## Cu2La2O5 in Pbam, No. 55
r2SCAN+U results
ΔHf: -2.45 eV atom⁻¹

## CuZn2MnInO5 in R3m
r2SCAN+U results
ΔHf: -1.65 eV atom⁻¹

## ZrNiN2 in R-3m, No. 166
r2SCAN meta-GGA results
ΔHf: -0.74 eV atom⁻¹

## Cs4Cu4MgCoScF24 in P2/m
r2SCAN+U results
ΔHf: -2.53 eV atom⁻¹